Within GGA-PBEsol, InGa3AlP5 in Imm2 is found to have a hole effective mass mh* harmonically averaged over directions of 0.232 m_e, a Voigt–Reuss–Hill shear modulus of 45.92 GPa, a Young's modulus (Voigt–Reuss–Hill average) of 115.9 GPa, a ν (Hill average) of 0.262 and an empirically estimated Vickers hardness of 6.933 GPa.
Sr2Ca2Mg2Sb3As in Cm was studied in HISS, where its hole effective mass mh* harmonically averaged over directions equals 0.400 m_e.